Formula, Symmetry, Functional, Bulk modulus [GPa]
tetragonal ordered Hf0.5Ti0.5Li, No. 99, DFT (PBEsol), 36
trigonal YMg2As2, No. 164, r2SCAN meta-GGA, 71
orthorhombic Co6Lu2YCa3, No. 65, DFT (PBEsol), 75
rhombohedral AuK3SeS, No. 161, DFT (PBEsol), 20
rhombohedral ZnV2N, No. 166, PET-OMat-S (machine-learned potential), 140
orthorhombic BiInO4, No. 65, DFT (PBEsol), 148
tetragonal BiZrSc, No. 129, DFT (PBEsol), 84
monoclinic ordered InP0.25As0.75, No. 12, PET-OMat-S (machine-learned potential), 59